Calculated properties

At the HSE06 on r²SCAN+rVV10 geometries level, a free-standing (011) slab of polar orthorhombic (Pca21) ZrO2 with 8 cation layers (c as polar axis, both surfaces NH-substituted (1 NH for 1 O per 38 Å² on each), P+ and P− faces as cut) (remark: not checked against measurements; the film left that phase as it relaxed, and what it became depends on the search) shows a surface excess energy per unit area, averaged over the top and bottom surfaces and referenced to the crystal and free NH3 and H2O at 0 K of 1.661 J/m2 and a formation energy relative to bulk monoclinic P21/c and gas-phase NH3 and H2O at 0 K of 553.0 meV per cation.

At the r²SCAN+rVV10 level, a free-standing (100) film of 3 cation layers cut from tetragonal (P42/nmc) HfO2 (indexed on a 3.6 × 3.6 × 5.2 Å cell, bare) (remark: not checked against measurements; the film left that phase as it relaxed, and what it became depends on the search) shows a surface excess energy per unit area relative to the parent crystal, averaged over both sides of 1.790 J/m2, an energy with respect to the bulk monoclinic (P21/c) phase of 1497.5 meV per cation and a magnitude of the vacuum-level step across the film of 0.00 eV.

According to r²SCAN on r²SCAN+rVV10 geometries, a free-standing (001) slab of polar orthorhombic (Pca21) Hf0.5Zr0.5O2 with 6 cation layers (polar axis c, Hf and Zr in alternate planes, with 2 × (O added as a peroxide) on each face per 26 Å² cell, faces named by its polarization as cut) (remark: not checked against measurements; the film left that phase as it relaxed, and what it became depends on the search) has a surface excess energy per unit area relative to the parent crystal and gaseous O2 at 0 K, averaged over both sides of 2.016 J/m2, an E_form from bulk monoclinic P21/c and free molecular O2 at 0 K of 610.0 meV per cation and an E_vac at the face with positive polarisation charge referenced to E_vac at the face with negative polarisation charge of -1.07 eV.